compound	space group	system	theory	CRTA Seebeck coefficient α at 300 K for 10¹⁹ cm⁻³ electron doping [μV/K]	m*_cond (10¹⁹ electrons/cm³, 300 K) [mₑ]	Nv*K* for 10¹⁹ electrons/cm³ at T = 300 K	maximum n-type power factor at 300 K (τ = 10 fs) [μW/(cm K²)]	n-type PF_max (best axis, 300 K, τ = 10 fs) [μW/(cm K²)]	best-to-worst-axis S²σ ratio at 300 K, at the electron concentration that maximises the best-axis S²σ
RbInSn3Ge2	Cmc21	temperature: 300, bands: hse06, doping: 19	Boltzmann transport at a constant relaxation time (r2SCAN's bands fitted to HSE06's, with spin-orbit coupling)	-158	0.14	3.3	5.5	10.4	6.3
LaCo₄Sn₃Sb₉	R3, No. 146	temperature: 300, bands: hse06, doping: 19	Boltzmann transport at a constant relaxation time (r2SCAN's bands fitted to HSE06's, with spin-orbit coupling)	-378	0.50	7.3	32.0	34.1	1.1
Te8S	C2	temperature: 300, bands: hse06, doping: 19	Boltzmann transport at a constant relaxation time (r2SCAN's bands fitted to HSE06's, with spin-orbit coupling)	-155	0.19	1.9	6.1	6.4	1.0